Relaxed structures from a DFT study of interstitial C near the interface of SiO2 on the polar faces of 4H-SiC (model 3)

They can include metastable forms and reference structures, such as a clean host or a free molecule. Learned potentials proposed many of the starting structures, and made any amorphous part.

A periodic cell (C92H8O62Si119, charge -2), relaxed in r2SCAN:
281
Lattice="11.0972 0 0 -0.4268 11.089 0 -0.2774 0.1456 26.3739" pbc="T T T"
C 4.119 4.492 0.629
C 3.279 7.481 0.612
C 0.034 0.051 0.738
C 8.033 0.79 0.662
C 5.024 1.524 0.696
C 1.955 2.184 0.742
C 10.128 3.013 0.718
C 7.125 3.765 0.674
C 1.158 5.223 0.741
C 5.514 9.647 0.685
C 9.297 5.966 0.783
C 6.313 6.71 0.762
C 0.333 8.174 0.785
C 8.509 8.984 0.817
C 2.412 10.409 0.833
Si 3.711 2.751 1.235
Si 9.771 1.265 1.268
Si 6.734 2.024 1.306
Si 0.726 3.5 1.329
Si 8.845 4.241 1.313
Si 5.843 4.986 1.31
Si 2.868 5.739 1.28
Si 8.028 7.204 1.337
Si 5.014 7.94 1.309
Si 4.19 10.882 1.282
Si -0.103 6.455 1.361
Si 2.031 8.655 1.374
Si 10.228 9.446 1.4
Si 7.175 10.188 1.371
Si 1.621 0.545 1.611
C 9.73 1.276 3.193
C 6.728 2.02 3.193
C 3.722 2.757 3.162
C 0.748 3.497 3.222
C 8.855 4.236 3.205
C 5.86 4.979 3.195
C 2.884 5.728 3.186
C -0.097 6.459 3.243
C 8.019 7.215 3.222
C 5.015 7.941 3.203
C 7.17 10.163 3.24
C 4.169 10.886 3.194
C 2.041 8.665 3.258
C 10.179 9.426 3.275
C 1.614 0.543 3.4
Si 6.302 0.298 3.841
Si 8.44 2.51 3.829
Si 5.439 3.252 3.818
Si 2.46 3.998 3.826
Si 7.579 5.472 3.833
Si 4.587 6.214 3.83
Si 6.728 8.432 3.848
Si 3.348 1.044 3.882
Si 0.313 1.792 3.898
Si 10.566 4.735 3.851
Si 1.611 6.943 3.868
Si 9.729 7.695 3.874
Si 3.746 9.169 3.858
Si 0.772 9.884 3.939
Si 8.883 10.652 3.867
C 6.309 0.292 5.736
C 8.445 2.509 5.728
C 5.45 3.253 5.716
C 2.471 3.996 5.728
C 10.579 4.737 5.746
C 7.587 5.475 5.728
C 4.596 6.214 5.727
C 6.732 8.426 5.739
C 3.337 1.042 5.766
C 0.329 1.785 5.778
C 1.619 6.949 5.76
C 9.727 7.693 5.763
C 3.749 9.17 5.752
C 0.769 9.899 5.809
C 8.878 10.646 5.759
Si 6.731 2.021 6.349
Si 5.876 4.981 6.347
Si 1.62 0.549 6.4
Si 9.721 1.283 6.381
Si 3.75 2.77 6.368
Si 0.765 3.511 6.38
Si 8.87 4.241 6.354
Si 2.895 5.717 6.373
Si -0.089 6.463 6.386
Si 8.017 7.199 6.368
Si 5.024 7.934 6.37
Si 2.048 8.669 6.407
Si 10.152 9.412 6.407
Si 7.164 10.147 6.369
Si 4.179 10.892 6.382
C 6.726 2.018 8.23
C 3.739 2.77 8.249
C 8.875 4.245 8.233
C 5.869 4.984 8.232
C 1.611 0.551 8.29
C 9.721 1.278 8.256
C 0.766 3.511 8.266
C 2.889 5.721 8.261
C -0.087 6.473 8.273
C 8.018 7.202 8.251
C 5.017 7.932 8.257
C 2.042 8.672 8.293
C 10.152 9.418 8.294
C 7.162 10.14 8.254
C 4.17 10.891 8.261
Si 7.159 3.752 8.838
Si 10.995 0.056 8.93
Si 8.012 0.782 8.865
Si 5.01 1.535 8.875
Si 2.042 2.279 8.916
Si 10.15 3.002 8.875
Si 4.161 4.487 8.889
Si 1.185 5.237 8.907
Si 9.302 5.976 8.88
Si 6.311 6.709 8.873
Si 3.313 7.437 8.92
Si 0.334 8.194 8.94
Si 8.45 8.918 8.919
Si 5.45 9.656 8.886
Si 2.464 10.402 8.912
C 8.003 0.773 10.735
C 7.158 3.756 10.698
C -0.109 0.064 10.834
C 4.998 1.535 10.758
C 2.043 2.287 10.816
C 10.146 2.995 10.751
C 4.152 4.488 10.779
C 1.177 5.24 10.8
C 9.313 5.982 10.76
C 6.316 6.712 10.75
C 3.301 7.434 10.824
C 8.459 8.911 10.824
C 5.445 9.65 10.769
C 2.459 10.41 10.802
C 0.337 8.21 10.857
Si 6.724 2.026 11.298
Si 8.873 4.245 11.319
Si 5.877 4.984 11.331
Si 1.609 0.561 11.438
Si 9.672 1.292 11.429
Si 0.739 3.514 11.407
Si 8.023 7.166 11.437
Si 5.026 7.918 11.396
Si 7.159 10.142 11.39
Si 4.175 10.893 11.395
Si 3.758 2.779 11.47
Si 2.878 5.697 11.465
Si -0.091 6.474 11.451
Si 2.054 8.701 11.48
Si 10.152 9.44 11.514
C 6.72 2.007 13.103
C 8.897 4.255 13.132
C 5.86 4.991 13.145
C 1.614 0.589 13.321
C 9.623 1.299 13.342
C 0.712 3.518 13.283
C 8.031 7.125 13.347
C 5.031 7.889 13.268
C 7.146 10.118 13.262
C 4.193 10.888 13.278
C 3.787 2.784 13.433
C 2.867 5.674 13.405
C -0.069 6.485 13.357
C 2.087 8.728 13.405
C 10.164 9.461 13.483
Si 6.328 0.343 13.771
Si 0.244 1.796 13.833
Si 6.748 8.36 13.835
Si 3.366 1.033 13.917
Si 8.284 2.66 13.893
Si 5.651 3.304 13.934
Si 10.508 4.754 13.867
Si 7.543 5.271 13.93
Si 4.628 6.144 13.865
Si 2.39 3.918 14.026
Si 1.646 6.99 13.973
Si 9.716 7.681 14.006
Si 3.858 9.165 13.963
Si 8.787 10.668 13.993
Si 0.819 9.995 14.069
C 7.17 3.724 15.134
O 6.446 0.547 15.392
O 0.107 1.865 15.448
O 3.435 0.862 15.545
O 10.208 4.792 15.492
O 4.797 5.969 15.487
H 9.706 7.63 15.489
O 6.714 8.274 15.464
O 1.769 7.176 15.585
O 4.229 9.153 15.602
O 8.47 10.691 15.633
O 2.059 3.646 15.668
O 1.048 10.249 15.716
H 7.178 3.726 16.218
Si 1.021 2.658 16.513
Si 5.563 8.762 16.492
Si 7.122 11.117 16.451
Si 2.422 0.18 16.606
Si 10.499 4.876 17.077
Si 4.66 6.094 17.085
Si 1.796 6.824 17.154
O 1.708 1.458 17.337
O 6.317 9.964 17.285
O 0.553 5.897 17.418
O 7.927 1.215 17.465
O 0.008 3.434 17.507
O 3.13 6.014 17.523
O 5.241 7.554 17.513
O 5.419 4.88 17.815
O 2.762 10.594 17.848
O 9.29 5.46 17.985
O 1.613 8.105 18.093
Si 7.608 1.709 18.948
O 6.996 3.201 18.972
Si 5.679 4.115 19.209
O 10.407 7.685 19.299
Si 9.543 6.304 19.378
Si 0.852 8.244 19.542
Si 2.556 10.55 19.458
O 6.559 0.705 19.685
O 4.444 3.17 19.659
O 9.003 1.693 19.777
O 1.123 9.853 19.835
O 8.069 6.754 19.858
O 3.808 9.649 19.982
O 3.033 0.951 20.116
O 1.649 5.99 20.199
O 5.969 5.212 20.358
O 10.186 5.209 20.391
O 5.811 7.872 20.514
Si 6.744 6.578 20.744
Si 3.837 2.182 20.802
C 1.613 7.145 20.78
Si 4.768 8.967 21.09
Si 6.312 0.627 21.296
Si 9.094 1.711 21.386
O 5.044 1.542 21.68
O 5.646 10.182 21.744
O 2.934 3.021 21.836
Si 10.39 4.542 21.837
O 9.574 3.146 21.894
O 10.113 0.6 21.964
O 7.626 1.297 21.973
O 3.869 8.223 22.19
O 3.158 5.656 22.336
O 7.183 6.428 22.302
Si 2.603 7.199 22.348
O 0.781 4.325 22.395
Si 2.375 4.287 22.669
O 9.658 5.501 22.896
O 8.743 9.617 23.251
Si 8.247 6.006 23.43
Si 9.5 11.039 23.424
O 2.054 7.548 23.906
O -0.13 11.024 24.103
O 2.651 4.159 24.294
O 8.657 7.28 24.32
O 9.023 0.814 24.44
Si 8.053 8.742 24.425
O 7.647 4.969 24.484
O 6.446 8.632 24.52
O 5.222 4.043 24.632
O 7.188 2.45 24.66
O 3.957 9.111 24.735
O 5.949 11.119 24.672
O 4.125 6.387 24.832
Si 3.893 4.801 25.14
Si 3.191 7.71 25.089
Si 7.598 0.997 25.185
Si 6.722 3.873 25.199
Si 5.384 9.683 25.207
Si 0.816 0.389 25.557
O 1.352 1.963 25.696
O 8.537 9.446 25.789
O 1.741 10.547 25.78
H 4.748 1.655 25.971
H 9.885 3.182 25.994
H 0.838 5.365 26.015
H 6.051 6.852 26.042
H 9.055 6.129 26.068
H 0.061 8.331 26.061

A periodic cell (C92H8O62Si119, charge +1, net moment 1 μB), relaxed in r2SCAN:
281
Lattice="11.0972 0 0 -0.4268 11.089 0 -0.2774 0.1456 26.3739" pbc="T T T"
C 4.127 4.498 0.595
C 3.267 7.487 0.596
C 0.032 0.051 0.739
C 8.028 0.783 0.667
C 5.027 1.523 0.692
C 1.956 2.183 0.744
C 10.127 3.009 0.726
C 7.137 3.76 0.681
C 1.152 5.219 0.74
C 5.505 9.64 0.672
C 9.296 5.965 0.792
C 6.31 6.707 0.755
C 0.329 8.171 0.789
C 8.506 8.979 0.816
C 2.409 10.408 0.832
Si 3.714 2.749 1.228
Si 9.768 1.261 1.272
Si 6.734 2.022 1.31
Si 0.723 3.495 1.333
Si 8.851 4.24 1.325
Si 5.852 4.979 1.306
Si 2.862 5.736 1.264
Si 8.027 7.201 1.345
Si 5.011 7.938 1.304
Si 4.183 10.882 1.278
Si -0.107 6.454 1.368
Si 2.021 8.659 1.379
Si 10.225 9.444 1.404
Si 7.171 10.18 1.368
Si 1.62 0.543 1.613
C 9.726 1.271 3.196
C 6.725 2.016 3.196
C 3.72 2.758 3.157
C 0.744 3.494 3.225
C 8.853 4.232 3.216
C 5.857 4.976 3.192
C 2.882 5.725 3.174
C -0.1 6.455 3.25
C 8.013 7.212 3.228
C 5.007 7.937 3.197
C 7.162 10.158 3.238
C 4.165 10.883 3.193
C 2.035 8.663 3.261
C 10.172 9.421 3.279
C 1.61 0.539 3.403
Si 6.297 0.293 3.847
Si 8.437 2.504 3.836
Si 5.434 3.251 3.817
Si 2.456 3.996 3.825
Si 7.575 5.47 3.838
Si 4.581 6.21 3.83
Si 6.721 8.427 3.849
Si 3.34 1.044 3.88
Si 0.308 1.788 3.903
Si 10.563 4.731 3.86
Si 1.607 6.939 3.87
Si 9.723 7.691 3.879
Si 3.739 9.165 3.86
Si 0.763 9.882 3.944
Si 8.876 10.648 3.872
C 6.299 0.288 5.741
C 8.435 2.505 5.735
C 5.441 3.25 5.718
C 2.46 3.994 5.73
C 7.576 5.47 5.734
C 4.585 6.21 5.728
C 6.719 8.422 5.743
C 3.327 1.038 5.769
C 0.318 1.781 5.784
C 10.57 4.733 5.755
C 1.609 6.944 5.763
C 9.717 7.689 5.77
C 3.737 9.167 5.756
C 0.757 9.895 5.817
C 8.866 10.641 5.764
Si 5.864 4.977 6.349
Si 1.608 0.546 6.404
Si 9.711 1.278 6.385
Si 6.722 2.015 6.351
Si 3.74 2.767 6.367
Si 0.755 3.507 6.384
Si 8.861 4.236 6.359
Si 2.885 5.714 6.374
Si -0.098 6.458 6.389
Si 8.005 7.195 6.37
Si 5.012 7.929 6.372
Si 2.038 8.663 6.409
Si 10.14 9.409 6.414
Si 7.154 10.142 6.373
Si 4.169 10.887 6.383
C 6.721 2.011 8.236
C 8.868 4.24 8.243
C 5.861 4.978 8.238
C 1.602 0.545 8.299
C 9.714 1.272 8.264
C 3.733 2.765 8.251
C 0.759 3.505 8.275
C 2.881 5.716 8.267
C -0.094 6.468 8.282
C 8.01 7.197 8.257
C 5.008 7.926 8.263
C 2.032 8.667 8.3
C 10.141 9.412 8.307
C 7.155 10.133 8.264
C 4.161 10.883 8.267
Si 7.152 3.746 8.84
Si 10.986 0.05 8.935
Si 8.007 0.774 8.87
Si 5.004 1.528 8.87
Si 2.04 2.273 8.916
Si 10.144 2.995 8.878
Si 4.152 4.482 8.887
Si 1.178 5.231 8.911
Si 9.294 5.972 8.884
Si 6.305 6.704 8.873
Si 3.304 7.431 8.922
Si 0.325 8.189 8.947
Si 8.44 8.909 8.927
Si 5.444 9.649 8.889
Si 2.455 10.393 8.917
C 8.002 0.761 10.749
C 7.153 3.749 10.708
C 4.995 1.526 10.755
C 2.045 2.276 10.826
C 10.145 2.985 10.761
C 4.142 4.484 10.784
C 1.17 5.233 10.813
C 9.308 5.976 10.772
C 6.312 6.708 10.757
C 3.295 7.427 10.836
C 8.45 8.899 10.849
C 5.442 9.641 10.777
C 2.451 10.396 10.815
C 0.329 8.204 10.873
C 10.552 11.146 10.853
Si 6.719 2.014 11.29
Si 8.872 4.239 11.311
Si 5.867 4.981 11.32
Si 1.604 0.549 11.442
Si 9.666 1.286 11.44
Si 0.741 3.503 11.405
Si 8.015 7.154 11.447
Si 5.019 7.912 11.399
Si 7.151 10.131 11.405
Si 4.169 10.883 11.386
Si 3.762 2.77 11.458
Si 2.866 5.697 11.469
Si -0.096 6.471 11.457
Si 2.044 8.688 11.493
Si 10.143 9.432 11.529
C 6.715 1.995 13.103
C 8.898 4.25 13.136
C 5.846 4.99 13.146
C 1.607 0.579 13.331
C 0.72 3.505 13.288
C 5.02 7.879 13.28
C 7.134 10.108 13.291
C 4.186 10.878 13.268
C 9.617 1.3 13.381
C 3.797 2.776 13.433
C 2.855 5.676 13.432
C -0.077 6.477 13.379
C 8.017 7.11 13.385
C 2.072 8.71 13.438
C 10.147 9.458 13.514
Si 6.312 0.333 13.78
Si 10.522 4.738 13.85
Si 3.365 1.022 13.901
Si 0.249 1.789 13.856
Si 8.281 2.651 13.87
Si 5.645 3.297 13.896
Si 7.532 5.265 13.892
Si 4.613 6.142 13.878
Si 6.728 8.349 13.873
Si 2.406 3.911 14.02
Si 1.627 6.982 14.023
Si 9.707 7.673 14.026
Si 3.843 9.162 13.957
Si 8.767 10.667 14.034
Si 0.809 9.984 14.079
C 7.16 3.728 15.123
O 6.403 0.565 15.401
O 3.45 0.853 15.528
O 0.155 1.863 15.481
O 10.269 4.744 15.493
O 4.752 5.948 15.51
H 9.7 7.614 15.513
O 6.664 8.241 15.507
O 4.191 9.166 15.597
O 2.127 3.632 15.669
O 1.673 7.15 15.682
O 1.055 10.22 15.735
O 8.425 10.722 15.678
H 7.165 3.722 16.209
Si 1.131 2.619 16.515
Si 5.5 8.768 16.507
Si 7.061 11.141 16.478
Si 2.461 0.144 16.583
Si 10.526 4.768 17.06
Si 4.589 6.085 17.098
Si 1.721 6.741 17.232
O 6.264 9.968 17.3
O 1.783 1.414 17.357
O 7.808 1.265 17.495
O 0.194 3.443 17.547
O 3.044 5.884 17.542
O 5.091 7.573 17.529
O 0.338 5.998 17.562
O 2.82 10.515 17.795
O 5.43 4.943 17.862
O 9.151 5.028 17.917
O 1.708 7.889 18.407
Si 7.536 1.745 18.993
O 9.575 7.458 18.955
O 6.958 3.265 19.109
Si 5.581 4.123 19.238
Si 9.223 5.742 19.341
C 10.385 8.299 19.251
Si 2.803 10.58 19.402
O 4.361 3.126 19.539
O 6.496 0.738 19.737
O 8.953 1.696 19.79
Si 1.094 8.374 19.815
O 4.035 9.613 19.825
O 7.855 6.117 20.012
O 1.424 9.919 19.978
O 3.192 0.936 20.088
O 10.36 5.135 20.285
O 5.576 5.164 20.491
O 5.929 7.839 20.643
Si 3.861 2.221 20.786
Si 6.537 6.375 20.931
Si 4.835 8.966 21.07
O 1.309 7.597 21.201
Si 6.275 0.666 21.356
Si 9.058 1.701 21.401
O 5.058 1.661 21.728
O 2.894 3.088 21.734
Si 10.359 4.516 21.819
O 5.58 10.215 21.796
O 9.471 3.184 21.867
O 10.108 0.626 21.98
O 7.614 1.279 22.015
O 3.752 8.221 22.001
O 2.843 5.746 22.098
Si 2.473 7.302 22.34
O 0.716 4.269 22.42
O 6.996 6.237 22.464
Si 2.326 4.302 22.627
O 9.596 5.635 22.665
O 8.738 9.619 23.253
Si 9.488 11.05 23.445
Si 8.239 5.949 23.457
O 1.998 7.624 23.875
O -0.137 11.028 24.104
O 2.746 4.2 24.194
O 8.62 7.256 24.294
O 9.009 0.838 24.443
Si 8.037 8.731 24.42
O 7.903 4.806 24.512
O 6.43 8.609 24.5
O 5.34 4.237 24.591
O 7.073 2.402 24.668
O 4.057 6.435 24.747
O 3.946 9.123 24.681
O 5.958 11.087 24.656
Si 3.945 4.85 25.112
Si 3.154 7.753 25.08
Si 7.578 0.982 25.194
Si 6.784 3.868 25.21
Si 5.376 9.669 25.196
Si 0.817 0.391 25.561
O 1.361 1.965 25.694
O 8.528 9.423 25.783
O 1.737 10.54 25.779
H 4.759 1.649 25.967
H 9.88 3.181 26.001
H 0.82 5.359 26.015
H 6.05 6.853 26.034
H 9.058 6.122 26.078
H 0.053 8.329 26.065

A periodic cell (C92H8O62Si119, charge +1, net moment 1 μB), relaxed in r2SCAN:
281
Lattice="11.0972 0 0 -0.4268 11.089 0 -0.2774 0.1456 26.3739" pbc="T T T"
C 4.117 4.508 0.632
C 0.045 0.065 0.735
C 8.04 0.813 0.662
C 5.032 1.537 0.699
C 1.966 2.195 0.75
C 10.137 3.028 0.716
C 7.126 3.782 0.663
C 1.167 5.236 0.75
C 3.306 7.487 0.677
C 5.531 9.664 0.695
C 9.306 5.982 0.768
C 6.321 6.726 0.765
C 0.351 8.183 0.79
C 8.527 8.997 0.805
C 2.422 10.417 0.831
Si 9.782 1.28 1.268
Si 6.739 2.042 1.309
Si 3.719 2.755 1.251
Si 0.733 3.509 1.334
Si 8.851 4.257 1.304
Si 5.854 4.998 1.313
Si 2.868 5.738 1.312
Si 8.043 7.218 1.338
Si 5.049 7.963 1.346
Si 4.196 10.897 1.286
Si -0.097 6.467 1.363
Si 2.034 8.675 1.399
Si 10.243 9.458 1.402
Si 7.197 10.205 1.369
Si 1.631 0.553 1.614
C 9.738 1.284 3.191
C 6.734 2.03 3.193
C 3.728 2.765 3.17
C 0.754 3.505 3.224
C 8.86 4.245 3.199
C 5.865 4.989 3.196
C 2.891 5.733 3.201
C -0.091 6.466 3.245
C 8.028 7.225 3.222
C 5.027 7.951 3.22
C 7.18 10.173 3.237
C 4.176 10.894 3.197
C 2.047 8.674 3.272
C 10.186 9.434 3.277
C 1.621 0.549 3.403
Si 6.311 0.305 3.846
Si 8.447 2.517 3.829
Si 5.444 3.261 3.821
Si 2.463 4.002 3.838
Si 7.586 5.482 3.833
Si 4.594 6.221 3.844
Si 3.35 1.051 3.887
Si 0.318 1.799 3.902
Si 10.57 4.742 3.854
Si 1.614 6.949 3.879
Si 9.735 7.703 3.876
Si 6.741 8.442 3.856
Si 3.752 9.177 3.871
Si 0.773 9.894 3.948
Si 8.891 10.661 3.871
C 6.309 0.296 5.737
C 8.444 2.514 5.728
C 5.45 3.257 5.718
C 2.468 3.999 5.735
C 10.578 4.741 5.748
C 7.586 5.478 5.728
C 4.595 6.218 5.733
C 6.733 8.431 5.744
C 3.336 1.045 5.77
C 0.327 1.788 5.78
C 1.617 6.952 5.765
C 9.727 7.698 5.765
C 3.748 9.175 5.76
C 0.767 9.903 5.817
C 8.878 10.65 5.761
Si 6.732 2.023 6.348
Si 5.875 4.984 6.349
Si 1.617 0.554 6.404
Si 9.72 1.286 6.381
Si 3.749 2.773 6.37
Si 0.762 3.513 6.383
Si 8.87 4.243 6.354
Si 2.894 5.721 6.377
Si -0.09 6.465 6.387
Si 8.017 7.202 6.368
Si 5.024 7.937 6.373
Si 2.047 8.67 6.411
Si 10.15 9.417 6.411
Si 7.166 10.151 6.371
Si 4.18 10.895 6.384
C 6.728 2.016 8.23
C 3.741 2.768 8.249
C 8.876 4.243 8.235
C 5.871 4.982 8.233
C 8.019 7.2 8.25
C 1.611 0.551 8.296
C 9.723 1.277 8.257
C 0.766 3.508 8.27
C 2.89 5.72 8.264
C -0.086 6.471 8.275
C 5.018 7.93 8.259
C 2.041 8.671 8.296
C 10.15 9.417 8.3
C 7.164 10.138 8.258
C 4.17 10.888 8.264
Si 7.161 3.749 8.836
Si 10.995 0.054 8.93
Si 8.015 0.779 8.863
Si 5.011 1.532 8.87
Si 2.047 2.278 8.916
Si 10.151 2.999 8.873
Si 4.161 4.484 8.883
Si 1.185 5.233 8.906
Si 9.302 5.974 8.876
Si 6.314 6.708 8.868
Si 3.313 7.435 8.918
Si 0.334 8.193 8.941
Si 8.45 8.912 8.919
Si 5.452 9.653 8.883
Si 2.463 10.399 8.912
C 8.007 0.764 10.736
C 7.162 3.749 10.701
C 6.32 6.708 10.748
C 4.999 1.527 10.754
C 2.05 2.28 10.825
C 10.151 2.986 10.753
C 4.153 4.481 10.775
C 1.177 5.232 10.802
C 9.314 5.974 10.758
C 3.302 7.426 10.826
C 8.46 8.898 10.835
C 5.448 9.642 10.768
C 2.457 10.399 10.805
C -0.537 11.147 10.844
C 0.338 8.203 10.861
Si 6.725 2.015 11.284
Si 8.88 4.239 11.308
Si 5.876 4.98 11.313
Si 1.611 0.55 11.438
Si 9.67 1.287 11.427
Si 0.744 3.506 11.405
Si -0.092 6.468 11.441
Si 8.025 7.152 11.434
Si 5.026 7.912 11.389
Si 7.16 10.131 11.386
Si 4.173 10.881 11.382
Si 3.766 2.773 11.461
Si 2.876 5.69 11.455
Si 2.052 8.691 11.48
Si 10.153 9.431 11.517
C 6.718 1.992 13.096
C 8.904 4.247 13.132
C 5.854 4.986 13.136
C 1.615 0.578 13.326
C 0.715 3.505 13.288
C -0.076 6.473 13.349
C 5.029 7.875 13.267
C 7.144 10.104 13.262
C 4.187 10.87 13.263
C 9.618 1.295 13.357
C 3.797 2.777 13.442
C 2.864 5.663 13.404
C 8.029 7.106 13.365
C 2.082 8.709 13.419
C 10.159 9.456 13.495
Si 6.317 0.323 13.755
Si 0.248 1.783 13.84
Si 6.742 8.348 13.842
Si 3.372 1.02 13.904
Si 8.286 2.648 13.862
Si 5.65 3.295 13.894
Si 10.52 4.745 13.863
Si 7.538 5.263 13.884
Si 4.618 6.136 13.861
Si 2.394 3.908 14.031
Si 1.633 6.968 13.96
Si 9.718 7.672 14.009
Si 3.853 9.15 13.957
Si 8.777 10.661 14.005
Si 0.82 9.982 14.072
C 7.166 3.726 15.116
O 6.397 0.524 15.373
O 3.461 0.857 15.532
O 0.123 1.838 15.459
O 10.254 4.799 15.504
O 4.757 5.945 15.491
H 9.719 7.617 15.494
O 6.704 8.253 15.472
O 1.686 7.094 15.597
O 4.21 9.127 15.601
O 8.439 10.701 15.644
O 2.065 3.638 15.681
O 1.071 10.223 15.73
H 7.171 3.718 16.201
Si 7.072 11.113 16.435
Si 1.047 2.623 16.516
Si 5.547 8.746 16.49
Si 2.46 0.164 16.584
Si 10.507 4.817 17.088
Si 4.648 6.077 17.084
Si 1.765 6.753 17.147
O 1.746 1.428 17.342
O 6.289 9.955 17.285
O 7.804 1.263 17.411
O 0.028 3.388 17.522
O 5.225 7.535 17.514
O 0.535 5.848 17.566
O 3.116 6.014 17.573
O 5.397 4.849 17.804
O 2.82 10.566 17.826
O 9.245 5.359 17.964
O 1.578 8.047 18.119
Si 7.53 1.691 18.916
O 10.114 7.833 18.871
O 6.971 3.207 19.051
Si 5.634 4.11 19.216
Si 9.437 6.359 19.237
Si 0.459 8.495 19.169
Si 2.494 10.578 19.405
O 0.922 10.008 19.561
O 6.449 0.718 19.657
O 8.951 1.539 19.683
O 4.377 3.183 19.659
O 7.99 6.703 19.818
O 2.994 0.942 20.113
O 3.552 9.552 20.108
O 5.854 5.248 20.348
O 10.379 5.587 20.348
O 5.758 7.922 20.425
Si 6.653 6.603 20.708
Si 3.791 2.184 20.798
C 0.623 7.929 20.98
Si 4.732 8.986 21.074
Si 6.272 0.678 21.277
Si 9.078 1.736 21.275
O 9.568 3.253 21.491
O 1.65 7.536 21.466
O 5.001 1.581 21.691
Si 10.341 4.644 21.692
O 5.569 10.225 21.702
O 2.84 3.005 21.817
O 7.609 1.356 21.907
O 10.119 0.729 21.982
O 3.036 5.639 22.195
O 3.983 8.14 22.243
O 0.724 4.423 22.299
O 7.079 6.502 22.268
Si 2.29 4.253 22.663
Si 2.827 7.148 22.666
O 9.504 5.452 22.78
O 8.756 9.691 23.231
Si 8.152 6.047 23.383
Si 9.505 11.118 23.425
O 2.075 7.555 24.041
O -0.117 11.075 24.088
O 8.675 7.317 24.212
O 2.606 4.219 24.263
Si 8.083 8.782 24.397
O 9.029 0.868 24.451
O 7.538 5.054 24.465
O 6.474 8.672 24.508
O 7.198 2.491 24.64
O 5.175 4.016 24.629
O 5.955 11.151 24.673
O 4.097 6.389 24.774
O 3.987 9.103 24.766
Si 7.599 1.04 25.189
Si 6.693 3.896 25.192
Si 3.872 4.794 25.154
Si 3.238 7.735 25.229
Si 5.417 9.71 25.223
Si 0.831 0.404 25.557
O 1.384 1.974 25.7
O 8.58 9.437 25.777
O 1.747 10.545 25.777
H 4.75 1.666 25.974
H 9.899 3.191 25.992
H 0.852 5.378 26.024
H 6.061 6.876 26.044
H 9.064 6.149 26.051
H 0.081 8.346 26.067
